Calculated properties

Compound	Symmetry	Functional	Remark	Theoretical electronic band gap [eV]
monoclinic C16H15N	P2_1	r²SCAN+rVV10	-	2.72
tetragonal NdPd2O4	I4_1/a	HSE	4f levels left out	0.00